We ran PBEsol on the Pt$_5$NiGe$_4$(010) surface in Amm2 (t$_{film}$ = 5.2 Å) and found that its E$_{surf}$ is 1.37 J/m^2.

We ran PET-MAD-S 1.6 (machine-learned potential) on the ScPdCuSn(110) surface in F$\bar{4}$3m (t$_{film}$ = 4.5 Å) and found that its E$_{surf}$ is 1.28 J/m^2.

When the HfZrAsP(11$\bar{2}$0) surface in P$\bar{6}$m2 (t$_{film}$ = 7.4 Å) is calculated with PBEsol, the E$_{surf}$ is 1.86 J/m^2.

We ran r2SCAN+D4+SOC on the BaTeI(010) surface in Immm (t$_{film}$ = 9.7 Å) (remark: doubtful: it includes the strain energy of another functional's geometry) and found that its E$_{surf}$ is 0.19 J/m^2.

We ran SevenNet-l3i5 (machine-learned potential) on the La$_4$GeSb(100) surface in P2$_1$/m (t$_{film}$ = 12.2 Å) and found that its E$_{surf}$ is 0.72 J/m^2.

Measurements on ZrO2 (monoclinic, P21/c) find a mean surface energy of 3.4 J/m² (surface enthalpy, anhydrous surface, averaged over facets, calorimetry on nanoparticles). When the monoclinic ZrO$_2$(110) surface in P2$_1$/c (t$_{film}$ = 7.3 Å) is calculated with optPBE-vdW (remark: doubtful: it includes the strain energy of another functional's geometry), the E$_{surf}$ is 1.43 J/m^2.

We ran TM on the ZrWMoN$_2$(010) surface in Cc (t$_{film}$ = 7.8 Å) (remark: doubtful: it includes the strain energy of another functional's geometry) and found that its E$_{surf}$ is 2.77 J/m^2.

We ran HISS on the Nb$_5$Mn(101) surface in P4/mmm (t$_{film}$ = 9.1 Å) (remark: doubtful: it includes the strain energy of another functional's geometry) and found that its E$_{surf}$ is 2.90 J/m^2.